r2SCAN run on TiNb2Au (P4/mmm) finished: interband contribution to ε_2 at 0.5 eV = 104, interband contribution to ε_2 at 0.75 eV = 73, interband contribution to ε_2 at 1 eV = 49, interband contribution to ε_2 at 1.25 eV = 36, interband contribution to ε_2 at 1.5 eV = 30, interband contribution to ε_2 at 2 eV = 23
r2SCAN run on Pd2MnAl (P4/mmm) finished: interband contribution to ε_2 at 3 eV = 11, interband contribution to ε_2 at 5 eV = 6.5
r2SCAN run on BaZn9Al2 (I41/amd) finished: interband contribution to ε_2 at 3 eV = 15, interband contribution to ε_2 at 5 eV = 3.2
r2SCAN run on Fe3Ga2 (R-3m) finished: interband contribution to ε_2 at 0.5 eV = 64, interband contribution to ε_2 at 0.75 eV = 39, interband contribution to ε_2 at 1 eV = 29, interband contribution to ε_2 at 1.25 eV = 27, interband contribution to ε_2 at 1.5 eV = 30, interband contribution to ε_2 at 2 eV = 23